DFT results

vdW-DF3-opt1 run on ordered ZnS0.25Se0.5Te0.25 [Amm2, orthorhombic] finished: effective mass of electrons = 0.09 m_e
r2SCAN run on RbCdInI6 [P312] finished: effective mass of electrons = 0.67 m_e
r²SCAN+rVV10 run on AuInTe2 [Pccm, orthorhombic] finished: effective mass of electrons = 0.24 m_e
r²SCAN+rVV10 run on ordered Sn0.5Ge0.5S0.5Te0.5 [Pm, monoclinic] finished: effective mass of electrons = 0.31 m_e
MS2 run on MgCdZnS3 [Imm2, orthorhombic] finished: effective mass of electrons = 0.21 m_e
r2SCAN run on LiScTi2O6 [Pmc21, orthorhombic] finished: effective mass of electrons = 2.60 m_e
r²SCAN+rVV10 run on ordered W0.5Mo0.5STe [Pm, monoclinic] (remark: doubtful) finished: effective mass of electrons = 0.53 m_e
PBEsol run on K2PbSSe [P21/m, monoclinic] finished: effective mass of electrons = 0.44 m_e
r²SCAN+rVV10 run on Hf3SiO8 [Immm, orthorhombic] finished: effective mass of electrons = 0.87 m_e
PBEsol run on ordered Bi2Mo0.5W0.5O6 [Cm, monoclinic] (remark: doubtful) finished: effective mass of electrons = 3.42 m_e
LDA run on ordered Sn0.25Ge0.75SSe [P222, orthorhombic] finished: effective mass of electrons = 0.36 m_e
r2SCAN run on ordered SrMg1.5Cd0.5SbBi [Cm, monoclinic] (remark: doubtful) finished: effective mass of electrons = 0.23 m_e
TASK run on BeHgS2 [I-42d, tetragonal] finished: effective mass of electrons = 0.31 m_e
PBEsol run on ordered GaP0.6As0.4 [Cm, monoclinic] (remark: doubtful) finished: effective mass of electrons = 0.08 m_e
vdW-DF-C09 run on Te2Se [R3m, rhombohedral], two-dimensional crystal, 2 monolayers finished: effective mass of electrons = 0.09 m_e
r²SCAN+rVV10 run on Rb3NbS2Te2 [Fmm2, orthorhombic] finished: effective mass of electrons = 1.04 m_e